At the r²SCAN+rVV10 level, cubic CuI(110) with a cubic CdF$_{2}$(110) overlayer shows a work of separation of 0.306 J/m², a shortest distance across of 2.08 Å and an interface dipole of -0.693 eV.
According to r²SCAN+rVV10, rhombohedral Bi$_{2}$Te$_{3}$(0001) with a rhombohedral Sb$_{2}$Te$_{3}$(0001) overlayer has a work of separation of 0.326 J/m², a shortest distance across of 3.88 Å and an interface dipole of 0.0276 eV.